First-principles data

Q: What does r2SCAN give for a Co dopant on a Rh site (Co_{Rh}) in In3IrRhTi3 [No. 143] (1-in-6 replacement)?
A: The ΔE_sub is 1.27 eV.